- the (010) surface of polar orthorhombic (Pmn21) HfO2, with water at a chemical potential of -1.0 eV from a free molecule's energy at 0 K, lowest termination found: r2SCAN+rVV10 (remark: not checked against measurements) surface energy 1.28 J/m², water coverage 0 H2O per nm²
- (011) crystal face of the non-centrosymmetric orthorhombic Pca2_1 polymorph of Hf0.5Zr0.5O2, polar axis c, with water at a chemical potential of -1.0 eV from a free molecule's energy at 0 K, lowest termination found, mean of both sides, with H⁺ taken off on the polarization's positive face and H⁺ added on its negative one: r2SCAN+rVV10 (remark: this method missed its lab check) surface energy 1.19 J/m²